With rev-vdW-DF2, we obtain for Ir(100) with one Ir atom 3.8 Å below the surface replaced by Ta (remark: this method missed its lab check on pure metals; the real surface reconstructs, unlike this one) a substitutional formation energy E_form (Ta supplied by solid tantalum, Ir removed to solid iridium) of -1.91 eV. With rev-vdW-DF2, we obtain for Mo_Co in CoSi(100) (Co/Si-terminated, site depth 0.9 Å) (remark: this method missed its lab check on pure metals; the clean slab may be magnetic) a Mo-on-Co substitutional formation energy E_form with chemical potentials from the elemental solids (Co ferromagnetic) of 1.02 eV. Calculations on Ru(0001) with one Ru atom 2.1 Å below the surface replaced by Mg with RPBE on rescaled rev-vdW-DF2 geometries (remark: the same calculation in rev-vdW-DF2 missed its lab check on pure metals) yield a substitutional formation energy E_form (Mg supplied by solid magnesium, Ru removed to solid ruthenium) of 0.51 eV and a seg. energy (ref. like site at depth 4.2 Å, negative favors this site) of -0.10 eV. With rev-vdW-DF2, we obtain for one boron atom incorporated in MnP-type RhSi at the silicon lattice site 2.6 Å below the (011) surface terminated by silicon (axes b < a < c) (remark: this method missed its lab check on pure metals) a B-on-Si defect formation energy E_f (chemical potentials: gas-phase BH3 − 3/2 H2 for B, elemental solid for Si) of 0.71 eV and a seg. energy (ref. like site at depth 4.2 Å, negative favors this site) of -0.08 eV. With rev-vdW-DF2, we obtain for Zn in place of one Si atom 3.1 Å below the Si-terminated PtSi(011) surface (axes b < a < c) (remark: this method missed its lab check on pure metals) a substitutional formation energy E_form (Zn supplied by solid zinc, Si removed to solid silicon) of 0.01 eV and a seg. energy (ref. like site at depth 5.1 Å, negative favors this site) of 0.09 eV. Calculations on Rh(100) with one Rh atom 3.7 Å below the surface replaced by Ag with rev-vdW-DF2 (remark: this method missed its lab check on pure metals) yield a substitutional formation energy E_form (Ag supplied by solid silver, Rh removed to solid rhodium) of 1.08 eV. Calculations on Ni-terminated δ-Ni2Si(100) with As substituted for one Si atom 3.1 Å below the surface (axes b < a < c) with BEEF-vdW on rescaled rev-vdW-DF2 geometries (remark: the same calculation in rev-vdW-DF2 missed its lab check on pure metals; the clean slab may be magnetic; run without spin, though it may be magnetic) yield an As-on-Si defect formation energy E_f (chemical potentials: gas-phase AsH3 − 3/2 H2 for As, elemental solid for Si) of 0.36 eV. With rev-vdW-DF2, we obtain for Zn in place of one Mo atom 2.4 Å below the Si-terminated hexagonal MoSi2(10-11) surface (remark: this method missed its lab check on pure metals; metastable, as a structure with a displaced host atom lies lower) a substitutional formation energy E_form (Zn supplied by solid zinc, Mo removed to solid molybdenum) of 2.71 eV and a seg. energy (ref. like site at depth 4.6 Å, negative favors this site) of -0.61 eV.